Simulation summary

compound & symmetry & system & theory & result \\
\hline
SnGe$_{11}$ & C222, orthorhombic & neutral Ge vacancy (V$_{Ge}$) (site 1 of 5), cell size N$_{atoms}$ = 24 & DFT-LDA & D(E) averaged from about 0.4 eV below to about 0.4 eV above E$_F$ 0.207 states/eV per atom \\
Li2ZrF6 & P-31m & (10-10) surface, 12.9 Å film & HSE06 hybrid DFT & E$_{surf}$ 0.26 J m⁻² \\